Formula & Space group & Functional & avg. Bader vol. (Sr) [Å^3] & avg. Bader vol. (Zn) [Å^3] & avg. Bader vol. (As) [Å^3] \\
\hline
Sr2Zn2As3 & C2/m & DFT (r2SCAN) & 19.3 & 15.9 & 32.5 \\